Simulation summary

r2SCAN+rVV10 gives O-deficient monoclinic HfO₂ (P21/c) with 3.12% of O sites vacant and uncompensated (coherent with the polar phase's (111) plane at 0% biaxial strain, in its own energetically preferred orientation, Hf₃₂O₆₂ simulation cell) (remark: the monoclinic phase is strongly distorted) an effective CN of Hf of 6.1, an average length of bonds to Hf of 2.115 Å, an effective CN of O of 3.2 and an average length of bonds to O of 2.119 Å.
rev-vdW-DF2 with HSE06 band edges predicts that a Pd substitutional on Al (Pd(Al)) in wurtzite AlN [P6₃mc] (Δμi = 0 for all elements, relative to the elemental phases) (remark: not checked against measurements) has a formation energy with the Fermi level at midgap of 7.23 eV and a stable charge state q at midgap EF of -1 e.